DFT results

formula; symmetry; system; functional; remark; result
RhCo₄; I4/mmm; (0 0 1) slab, 8.7 Å slab; DFT-LDA; -; "DOS within ~0.2 eV of EF 1.575 states/eV per atom; spin polarisation of the electronic states near the Fermi level -33.66 %; highest spin moment of any atom 1.826 μ_B"
YTi₆Sn₄; R3̄m; (101̄1) slab, 9.6 Å slab; HSE; -; DOS within ~0.2 eV of EF 0.643 states/eV per atom
Ni₃Cu₅In₄; P3̄m1; (101̄0) slab, 7.4 Å slab; r2SCAN+rVV10; -; DOS within ~0.2 eV of EF 0.535 states/eV per atom
TiPd4; I4/m; -; r2SCAN+SOC; -; DOS within ~0.2 eV of EF 0.936 states/eV per atom
Ba₂TaS₂Se₂; I4/mmm; (1 0 0) slab, 9.5 Å slab; r²SCAN; -; DOS within ~0.2 eV of EF 0.330 states/eV per atom
PdNb2S4Se2; C2/m; sheet, 2 layers; DFT-LDA; -; DOS within ~0.2 eV of EF 0.180 states/eV per atom
PtAg2; -; (10-11) film, about 11 Å thick ({511} on the underlying cubic axes), with Pd for the outermost Ag; DFT-LDA; -; DOS within ~0.2 eV of EF 0.555 states/eV per atom
Y5AuTe4; -; (001) film, about 9 Å thick (on the ordered crystal's own axes), with Sc for the outermost Y; r²SCAN; -; DOS within ~0.2 eV of EF 0.743 states/eV per atom
BaIr₂As₂; I4/mmm; (1 0 0) slab, 8.1 Å slab; r2SCAN+rVV10+SOC; -; DOS within ~0.2 eV of EF 0.329 states/eV per atom
BaSrCuGe; R3m; (11-20) surface, 10.8 Å film; DFT-LDA; -; DOS within ~0.2 eV of EF 0.708 states/eV per atom
Zr₂Rh₂Au; P4/mbm; -; GGA-PBEsol; -; "DOS within ~0.2 eV of EF 0.718 states/eV per atom; GH 49.99 GPa; aggregate Young's modulus Y (VRH) 136.9 GPa; single-crystal elastic constant C11 225.7 GPa; single-crystal elastic constant C12 156.9 GPa; single-crystal elastic constant C13 150.2 GPa"
ScHf₂Zn₉; -; (100)-oriented slab, thickness t ≈ 8 Å (ordered-cell indices), Ga substitution at the outermost Zn sites; r²SCAN; -; DOS within ~0.2 eV of EF 0.721 states/eV per atom
YMn₂B₂; I4/mmm; -; GGA-PBEsol; -; "DOS within ~0.2 eV of EF 0.681 states/eV per atom; spin polarisation of the electronic states near the Fermi level 36.20 %; GH 86.48 GPa; aggregate Young's modulus Y (VRH) 207.6 GPa; single-crystal elastic constant C11 201.9 GPa; single-crystal elastic constant C12 145.1 GPa"
MnFePdNi; P3m1; (112̄0) slab, 6.4 Å slab; HSE; -; "DOS within ~0.2 eV of EF 0.242 states/eV per atom; spin polarisation of the electronic states near the Fermi level -14.37 %; highest spin moment of any atom 4.036 μ_B"
YZr₄N₄; I4/m; (0 0 1) slab, 9.1 Å slab; GGA-PBEsol; -; DOS within ~0.2 eV of EF 0.496 states/eV per atom
MoNi2; I4/mmm; (001) surface, 5.4 Å film; r2SCAN+rVV10; -; DOS within ~0.2 eV of EF 0.930 states/eV per atom
CoPt₂Cu₂; R3̄m; (101̄1) slab, 4.6 Å slab; GGA-PBEsol; -; "DOS within ~0.2 eV of EF 0.834 states/eV per atom; spin polarisation of the electronic states near the Fermi level -45.52 %; highest spin moment of any atom 2.030 μ_B"
CaNi2Ga2; -; (100) film, about 8 Å thick, with Eu for the outermost Ca; HISS; doubtful: the cells may be in different spin or electronic states, so their differences needn't come from the stated change; DOS within ~0.2 eV of EF 0.373 states/eV per atom
AgSnCrSe3; Cmcm; (110) surface, 10.8 Å film; GGA-PBEsol; -; "DOS within ~0.2 eV of EF 0.254 states/eV per atom; spin polarisation of the electronic states near the Fermi level 82.03 %; highest spin moment of any atom 2.937 μ_B"
ScZnIn; P6₃mc; (112̄0) slab, 8.9 Å slab; r²SCAN; -; DOS within ~0.2 eV of EF 0.656 states/eV per atom
MgIrGe; P4/nmm; (1 0 0) slab, 8.2 Å slab; GGA-PBEsol; -; DOS within ~0.2 eV of EF 0.470 states/eV per atom
Fe₅PtPd₄; P4/mmm; -; HSE; -; "DOS within ~0.2 eV of EF 0.418 states/eV per atom; spin polarisation of the electronic states near the Fermi level -53.98 %; highest spin moment of any atom 3.479 μ_B"
CoSe; R3̄m; 2D form, thickness of 4 layers; HSE; -; DOS within ~0.2 eV of EF 0.566 states/eV per atom
AlB₂; P6/mmm; -; r²SCAN; -; DOS within ~0.2 eV of EF 0.116 states/eV per atom
Sr₃Mg₂Al₄; C2/m; (0 1 0) slab, 7.2 Å slab; r²SCAN; -; DOS within ~0.2 eV of EF 0.621 states/eV per atom
MgLaYAg; P4mm; -; vdW-DF-C09; -; "DOS within ~0.2 eV of EF 1.032 states/eV per atom; average electron speed at the Fermi level 2.561 10⁵ m/s"
SrLaCu2Sb2; P-3m1; (11-20) surface, 4.4 Å film; r2SCAN+SOC; -; DOS within ~0.2 eV of EF 0.652 states/eV per atom
V2Co2Zn; P4/mbm; -; BEEF-vdW; -; DOS within ~0.2 eV of EF 0.783 states/eV per atom
ZnSnSbBi; R3m; (112̄0) slab, 9.1 Å slab; GGA-PBEsol; -; DOS within ~0.2 eV of EF 0.147 states/eV per atom
Ag₂Cu₃; P4/mmm; (1 0 0) slab, 6.9 Å slab; r²SCAN; -; DOS within ~0.2 eV of EF 0.287 states/eV per atom
MoAl; -; (100) film, about 8 Å thick; v2-sregTM; -; DOS within ~0.2 eV of EF 0.872 states/eV per atom
MgAgBi; F4̄3m; (1 1 0) slab, 21.1 Å slab; r²SCAN; -; DOS within ~0.2 eV of EF 0.148 states/eV per atom